Calculated properties

Compound & Symmetry & Case & Method & Remark & Result & measured \\
\hline
monoclinic Pd$_{7}$Ga$_{3}$ & C2/m & biaxially strained by -3% in the (001) plane & r2SCAN+D3(BJ)-ATM & doubtful: the average over energy may be far from the value at the Fermi level itself, and can even change the other way & density of states within about 0.2 eV of the Fermi level 0.257 states/eV per atom & - \\
cubic TiCo & Pm$\bar{3}$m & under 8 GPa & r2SCAN & doubtful & density of states within about 0.2 eV of the Fermi level 0.629 states/eV per atom; spin polarisation near the Fermi level 66.74 %; largest spin moment on one atom 1.287 μB & - \\
TaSnS$_{3}$Se & - & freestanding sheet, biaxially strained in plane by -1% & r2SCAN & - & density of states within about 0.2 eV of the Fermi level 0.399 states/eV per atom; energy relative to the unstrained cell 1.667 meV/atom; mean in-plane stress, positive in tension -0.735 N/m & - \\
fcc platinum & - & under 8 GPa & PBEsol & - & density of states within about 0.2 eV of the Fermi level 1.715 states/eV per atom; mean Fermi velocity 4.486 10⁵ m/s & - \\
orthorhombic TiPtSi$_{2}$ & Pmn2$_{1}$ & biaxially strained by -1.5% in the (001) plane & r2SCAN & - & density of states within about 0.2 eV of the Fermi level 0.397 states/eV per atom & - \\
LaB6 & Pm-3m & - & r2SCAN & - & density of states within about 0.2 eV of the Fermi level 0.124 states/eV per atom; shear modulus (Hill average) 139.9 GPa; Young's modulus (Hill average) 333.3 GPa; elastic constant C11 492.8 GPa; elastic constant C12 23.54 GPa; elastic constant C44 97.59 GPa & Young's modulus = 402 GPa, C11 = 453 GPa, C12 = 18 GPa (single crystal, 200 K, ultrasonic), C44 = 84 GPa (single crystal, 200 K, ultrasonic) \\
orthorhombic In$_{3}$Sn$_{2}$ & Fmmm & biaxially strained by +2.4% in the (001) plane & PBEsol & - & density of states within about 0.2 eV of the Fermi level 0.506 states/eV per atom; mean in-plane stress, positive in tension 0.550 GPa & - \\
hexagonal Ba$_{3}$AsBi & P6$_{3}$/mmc & - & PBE & doubtful & density of states within about 0.2 eV of the Fermi level 0.046 states/eV per atom & - \\